{"formula": "Pb6SeTe5", "sg": "Pmmm", "case": "neutral Pb-site vacancy (site 1 of 4), 24-atom cell, from the pure elements", "xc": "vdW-DF-cx", "remark": "doubtful: it includes the strain energy of another functional's geometry", "formation enthalpy [eV]": 2.37}
{"formula": "YMnCrSi2", "sg": "I-4m2", "case": "neutral Cr vacancy, 25-atom cell, from the pure elements", "xc": "DFT-r2SCAN", "formation enthalpy [eV]": 1.57}
{"formula": "BaCuN", "sg": "P42/mmc", "case": "neutral Ba-site vacancy, 24-atom cell, from the pure elements", "xc": "AM05", "remark": "doubtful: it includes the strain energy of another functional's geometry", "formation enthalpy [eV]": 3.54}
{"formula": "Hf5ZrRu6", "sg": "Cmmm", "case": "neutral Hf-site vacancy (site 1 of 3), 36-atom cell, from the pure elements", "xc": "DFT-HSE06", "remark": "doubtful: it includes the strain energy of another functional's geometry", "formation enthalpy [eV]": 4.55}
{"formula": "Ta2W3S5Se5", "sg": "Cm", "case": "neutral W self-interstitial, 30-atom cell, from the pure elements", "xc": "HSE06+D3(BJ)", "remark": "doubtful: it includes the strain energy of another functional's geometry", "formation enthalpy [eV]": 1.35}
{"formula": "AlB2P2As", "sg": "Cmc21", "case": "neutral As vacancy, 72-atom cell, from the pure elements", "xc": "DFT-r2SCAN", "formation enthalpy [eV]": 3.29}
{"formula": "Mg3ZnAl3Ge2", "sg": "P31m", "case": "neutral Mg self-interstitial, 27-atom cell, from the pure elements", "xc": "DFT (LDA)", "remark": "doubtful: it includes the strain energy of another functional's geometry", "formation enthalpy [eV]": 2.35}
{"formula": "PtAu3", "sg": "C2/m", "case": "neutral Au-site vacancy (site 2 of 3), 32-atom cell, Pt-rich", "xc": "DFT-PBEsol", "formation enthalpy [eV]": 1.11}
{"formula": "YbPd", "sg": "Pm-3m", "case": "neutral Yb-site vacancy, 32-atom cell, Pd-rich", "xc": "DFT-r2SCAN", "remark": "doubtful", "formation enthalpy [eV]": 1.08}
{"formula": "TiMo3", "sg": "Cmmm", "case": "neutral Mo-site vacancy (next to 6 Mo and 2 Ti), 36-atom cell, Mo-rich", "xc": "r²SCAN+rVV10", "formation enthalpy [eV]": 3.66}
{"formula": "SnSi5C2Ge4", "sg": "P1", "case": "neutral Sn-on-Si antisite defect (site 5 of 5), 24-atom cell, from the pure elements", "xc": "DFT (LDA)", "remark": "doubtful: it includes the strain energy of another functional's geometry", "formation enthalpy [eV]": 0.50}
{"formula": "ScIn2S4", "sg": "Imma", "case": "neutral In vacancy (4-fold site), 28-atom cell, from the pure elements", "xc": "DFT-PBEsol", "formation enthalpy [eV]": -0.32}
{"formula": "MgTiCu4", "sg": "P4/mmm", "case": "neutral Ti-on-Mg antisite, 24-atom cell, from the pure elements", "xc": "MS1", "remark": "doubtful: it includes the strain energy of another functional's geometry", "formation enthalpy [eV]": -0.35}
{"formula": "Ru3PdAl4", "sg": "Pmmm", "case": "neutral Ru-on-Al antisite defect (next to 6 Al and 8 Ru), 32-atom cell, from the pure elements", "xc": "r²SCAN+D3(BJ)", "formation enthalpy [eV]": 2.84}
{"formula": "In2Al2AsSb3", "sg": "Pm", "case": "neutral Sb-site vacancy (site 2 of 3), 32-atom cell, from the pure elements", "xc": "DFT-PBEsol", "remark": "doubtful", "formation enthalpy [eV]": 1.92}
{"formula": "ordered Hg0.6Zn0.4Se", "sg": "Cm", "case": "neutral Hg-site vacancy (site 1 of 3), 30-atom cell, from the pure elements", "xc": "PET-OMAD-S (machine-learned potential)", "formation enthalpy [eV]": 1.80}
{"formula": "Sc5Pt4Ga", "sg": "P4/mmm", "case": "neutral Sc-on-Pt antisite defect (site 2 of 2), 40-atom cell, from the pure elements", "xc": "OFR2", "remark": "doubtful: it includes the strain energy of another functional's geometry", "formation enthalpy [eV]": 2.44}
{"formula": "Rb2ScInCl6", "sg": "R-3", "case": "neutral Rb-site vacancy, 30-atom cell, from the pure elements", "xc": "DFT-r2SCAN", "formation enthalpy [eV]": 4.18}
{"formula": "Pd5Bi2", "sg": "P-1", "case": "neutral Pd vacancy (site 2 of 4), 28-atom cell, Bi-rich", "xc": "SevenNet-l3i5 (machine-learned potential)", "formation enthalpy [eV]": 0.05}
{"formula": "Sr3Ta2O8", "sg": "R-3m", "case": "neutral Sr-site vacancy (4-fold site), 52-atom cell, from the pure elements", "xc": "AM05", "remark": "doubtful: it includes the strain energy of another functional's geometry", "formation enthalpy [eV]": 8.66}
{"formula": "TiRuRhZn", "sg": "P4mm", "case": "neutral Ti-on-Ru antisite defect, 32-atom cell, from the pure elements", "xc": "DFT-HSE06", "remark": "doubtful: it includes the strain energy of another functional's geometry", "formation enthalpy [eV]": 0.49}
{"formula": "Cd3Zn2S4Te", "sg": "Imm2", "case": "neutral Zn-on-Cd antisite defect (site 1 of 3), 30-atom cell, from the pure elements", "xc": "DFT-PBEsol", "formation enthalpy [eV]": -0.22}
{"formula": "Pt4SSe5Te2", "sg": "P1", "case": "neutral Se interstitial, 24-atom cell, from the pure elements", "xc": "rVV10", "formation enthalpy [eV]": 2.01}
{"formula": "YAlSi", "sg": "P31m", "case": "neutral Y-site vacancy, 54-atom cell, from the pure elements", "xc": "DFT (LDA)", "remark": "doubtful: it includes the strain energy of another functional's geometry", "formation enthalpy [eV]": 3.26}
{"formula": "Ti2Ir3Rh3", "sg": "P-6m2", "case": "neutral Rh-site vacancy, 24-atom cell, from the pure elements", "xc": "r²SCAN+rVV10", "formation enthalpy [eV]": 2.55}
{"formula": "MgTiGa2", "sg": "P4/mmm", "case": "neutral Ti-on-Ga antisite, 32-atom cell, from the pure elements", "xc": "r²SCAN+SOC", "formation enthalpy [eV]": 0.88}
{"formula": "K2NaRhH6", "sg": "P-3m1", "case": "neutral K self-interstitial, 30-atom cell, from the pure elements", "xc": "DFT-HSE06", "remark": "doubtful: it includes the strain energy of another functional's geometry", "formation enthalpy [eV]": 1.78}
{"formula": "Mo2VSnS8", "sg": "P3m1", "case": "neutral Mo vacancy (site 2 of 2), 36-atom cell, from the pure elements", "xc": "r²SCAN+rVV10", "formation enthalpy [eV]": 6.02}
{"formula": "Ca2AgAl7", "sg": "P4mm", "case": "neutral Ag vacancy, 40-atom cell, from the pure elements", "xc": "MS-PBEl", "remark": "doubtful: it includes the strain energy of another functional's geometry", "formation enthalpy [eV]": 1.51}
{"formula": "Ga6PAs5", "sg": "R3", "case": "neutral P-on-As antisite defect (site 1 of 3), 24-atom cell, from the pure elements", "xc": "DFT-HSE06", "remark": "doubtful: it includes the strain energy of another functional's geometry", "formation enthalpy [eV]": -0.03}
{"formula": "BeCd2Zn5Te8", "sg": "R3m", "case": "neutral Te-site vacancy (site 6 of 8), 48-atom cell, from the pure elements", "xc": "DFT-HSE06", "remark": "doubtful: it includes the strain energy of another functional's geometry", "formation enthalpy [eV]": 3.43}
{"formula": "LaFe3Ge2", "sg": "P63/mmc", "case": "neutral O interstitial, 36-atom cell, from the pure elements", "xc": "DFT-HSE06", "remark": "doubtful: it includes the strain energy of another functional's geometry", "formation enthalpy [eV]": -3.11}